Calculated properties

r2SCAN meta-GGA predicts that Y3Pt2 (P4/mbm, #127) has a crystallographic density Dx of 9.18 g/cc, an energy relative to competing phases of 29 meV/atom, a cohesive energy (E_coh) of 5.85 eV atom⁻¹ and a density of states at the Fermi level of 0.54 per eV per atom.